DFT results

Within PBEsol, a Mn(111) slab (Fm-3m, cubic) (18.2-Å-thick slab) (remark: doubtful: it includes the strain energy of another functional's geometry) is found to have a surface energy of 2.93 J/m2.